## wurtzite aluminium nitride [P6₃mc, hexagonal], Y_Al-Li_Al complex, spin-1/2 center with charge -1, near-Cs symmetry
DD-PBE0 on HSE06 geometries results
sum of Al atomic spin populations: 0.01 electrons
sum of Li atomic spin populations: 0.01 electrons
sum of N atomic spin populations: 0.96 electrons
sum of Y atomic spin populations: 0.02 electrons